Calculated properties

- Ta(110) (clean surface), surface Ta atom (bonded to H and 10 Ta, and to C of the adsorbate; level with the adsorbate-free surface's top heavy atom; one of 3 alike) beside reacted GaMe3 (split into CH3Ga (on Ta) and 2 × CH3 (on Ta)), surface concentration Γ = 0.81 nm⁻²: PBEsol ΔSCF on r²SCAN+rVV10 geometries (remark: its lab check passed, but had no case like this; other products may be lower) core-level Ta 4f7/2 binding energy (from the Fermi level, calibrated to one measured line) 22.03 eV, core-level Ta 4f7/2 binding-energy shift (relative to the substrate's own line) 0.46 eV
- hexagonal Pd₂Si (P-62m, #189), one Cl atom captured by the Si monovacancy, lowest-energy Si site, Cl coordinated to 9 Pd: r2SCAN (remark: not checked against measurements) binding energy of interstitial Cl to the vacancy (positive if they attract, without zero-point energy) 2.38 eV, binding energy of interstitial Cl to the vacancy (positive if they attract, with zero-point energy) 2.37 eV
- gaseous Rh(hfac)(CO), name: carbonyl(hexafluoroacetylacetonato)rhodium: binary-encounter-Bethe (BEB) theory on Hartree-Fock orbitals with an ωB97M-V threshold (remark: not checked against measurements) electron-impact ionization rate coefficient (Maxwellian electrons, kT = 2 eV) 3.4e-16 m³/s, electron-impact ionization rate coefficient (Maxwellian electrons, kT = 3 eV) 2.6e-15 m³/s, electron-impact ionization rate coefficient (Maxwellian electrons, kT = 5 eV) 1.8e-14 m³/s
- regular Si-Si bond + Cl near the SiO₂/Si(001) interface (model 2), 1.9 Å from interface 1 on the Si side: HSE06 (remark: one site in one model; the defect moves or rebonds away from this site; its rebonding leaves an atom further out short of a bond; this method missed its lab check) isotropic Si-29 hyperfine coupling of the atom with the most spin (charge state 0) -244.0 MHz
- interstitial O₂ in amorphous In-Zn-O (In:Zn = 1:5), charge 0, as a triplet O2 molecule, with O bonded to Zn at 2.33 Å, Zn at 2.38 Å, Zn at 2.41 Å, and O bonded to Zn at 2.23 Å, Zn at 2.45 Å: r2SCAN (remark: a learned potential made the glass) O-O bond length 1.242 Å, highest harmonic wavenumber of the defect's atoms, with the host held 1303 cm-1, mean Bader charge of that O -0.20 e
- Al(CH₃)₃* → Al(CH₃)₂* + CH₃* on F-precovered, Al-terminated Al₃Ti(110) (15.0 F/nm²), periodic surface cell of 1.4 square nanometres: rev-vdW-DF2 (remark: this method missed its lab check on clean surfaces' barriers; the surface itself rearranges; the layer rearranges into a lower form than its reference; the layer has a lower arrangement that the search missed; the saddle has no imaginary mode on a rigid slab; may include a further rebuilding of the surface; the saddle is mainly another motion than the bond's breaking) reverse activation barrier from the separately adsorbed products 2.19 eV
- β-Si3N4(0001) with 6.0 NH2 and 6.0 NH per nm², band of the N-H stretch of hydrogen-bonded NH2 bonded to Si (the higher in wavenumber of 2 such; one mode per cell) at the reacting site after the step N-HfCl(NH2)2* + NH3 → N-Hf(NH2)3* + HCl (earlier: HfCl4 binds at N-H and loses Cl as HCl, then NH3 replaces the grafted group's Cl with NH2, releasing HCl (twice)), 1.5 nm² cell: r²SCAN+rVV10 (remark: such values missed their lab check in r2SCAN+rVV10; the product may have lower forms) harmonic wavenumber 3338 cm-1, harmonic wavenumber with D in place of H 2426 cm-1
- interstitial Ge near the interface of HfO2/SiO2 on Si0.75Ge0.25(001) strained to Si, 1.4 Å into the amorphous SiO2 from interface 4, the lower (001) face of Si0.75Ge0.25 against SiO2, bonded to 3 O at charge +2, bonded to 1 H + 1 O + 2 Si at charge 0, Fermi level at the VBM of Si0.75Ge0.25, against Ge: HSE06 (remark: one site in one model; the defect moves or rebonds away from this site; not converged with the cell's size; not checked against measurements) formation energy (charge 0) 0.57 eV
- cubic WN (Pm-3m, #221), one O atom captured by the W monovacancy, O coordinated to 3 W, host N in off-lattice positions: r2SCAN (remark: rough, from a coarse k-mesh) relaxation volume 0.4 Å³
- initially bare rutile TiO2(110), after replacing 2.6 O per nm² by S, 1.15 nm² cell: r²SCAN+rVV10 (remark: sensitive to the slab's thickness) mean Bader charge (added S bonded to 3 Ti) -0.91 e, mean S-Ti bond length (added S bonded to 3 Ti) 2.459 Å
- cubic BN, Co_B, charge +1, spin 1/2, about Cs symmetry, nucleus: N with 3 B at 1.52 to 1.57 Å and 1 Co at 1.74 Å, 1.74 Å from the atom with the most spin: DD-PBE0 on HSE06 geometries isotropic ¹⁴N hyperfine coupling a 8.45 MHz, axial ¹⁴N hyperfine coupling b (A∥ = a + 2b) 6.91 MHz, quadrupole coupling eQVzz/h of ¹⁴N -0.76 MHz, net spin on the atom (in its Voronoi cell) 0.093 electrons
- monoclinic HfO₂, Y_Hf–Lu_Hf complex, charge -1, spin 1/2, about C1 symmetry, nucleus: Lu with 7 O at 2.16 to 2.29 Å, part of the defect, 2.24 Å from the atom with the most spin: r²SCAN on HSE06 geometries (remark: this charge is never the stable one) net spin on the atom (in its Voronoi cell) 0.009 electrons
- beta-Ga₂O₃ (C2/m, #12), V_O–N_O complex, at O sites with 4 Ga neighbors (average 2.01 Å) and 4 Ga neighbors (average 2.01 Å), spin moment 1 μB in the +2 charge state and 0 μB in the +1 charge state, with the +2 charge state in a metastable structure: HISS + one-dimensional multiphonon theory with HSE06 coupling (remark: other routes probably dominate; depends on where the coupling is taken; such values missed their lab check badly, and real capture can be far faster) direct multiphonon capture cross-section at 300 K (electron capture at charge +2) 2.4e-21 cm²
- wurtzite GaN, S_N–Mn_Ga complex, M_tot = 3 μ_B at q = +2, M_tot = 4 μ_B at q = +1: HSE06 (remark: the pair isn't bound at some charges) transition level above valence band (+2/+1) 0.31 eV, transition level below conduction band (+2/+1) 2.90 eV
- C-type Sc₂O₃, Kᵢ: r2SCAN (remark: a lower state may be missing) unpaired electrons (charge +1) 0.0, unpaired electrons (charge 0) 1, local moment on the K atom (charge 0, in its PAW sphere) 0.01 μB
- δ-phase ZnCl₂(100), reaction Zn(SMe2)2* + 2 Cl* → Zn vacancy + ZnCl2(SMe2)2(g) at a top Zn atom (originally bonded to 4 Cl), in-plane supercell area: 1.82 nm2: HSE06-D3(BJ)//r²SCAN+rVV10 (remark: not checked against measurements; a state may be metastable) desorption energy of the etch product 2.02 eV